* NaScBi2O6 in R3, #146: TM (remark: doubtful: the cell isn't fully relaxed) hole mass (harmonic mean over directions) 1.839 m_e
* HfSnPt2S8 in P2/m, #10, ε_biax = -1% in the (001) plane: r2SCAN+rVV10 lattice constant a 6.175 Å, lattice constant b 3.551 Å, lattice constant c 11.34 Å, density 6.304 g/cm³, mean distance to the nearest neighbour 2.459 Å, shortest distance from Hf to its first shell of neighbours 2.523 Å
* HfMn2Ni9 in P4/mmm, #123, +1.5% uniaxial deformation along [100], cell otherwise fixed: r2SCAN+rVV10 calculated band gap 0.00 eV
* orthorhombic mercury monoxide: r2SCAN+D3(BJ) mean electron effective mass 1.17 electron masses